According to PBEsol on HSE06 geometries, the Ge_{Y}–V_{O} center in C-type Y₂O₃ (S = 1/2 center of charge 0 and roughly C1 symmetry, on the Y site coordinated by 6 O at 2.28 Å on average) (remark: this charge is never the stable one) has a sum of Ge atomic spin populations of 0.35 electrons, a sum of O atomic spin populations of 0.30 electrons and a sum of Y atomic spin populations of 0.35 electrons.
According to PBEsol on HSE06 geometries, the Ge_{Si}–Se_{Si} center in diamond cubic Si in Fd3̄m, #227 (charge state +1, total spin 1/2, approximate point group C3v) (remark: probably depends on the cell's size) has a sum of Ge atomic spin populations of 0.11 electrons, a sum of Se atomic spin populations of 0.04 electrons and a sum of Si atomic spin populations of 0.85 electrons.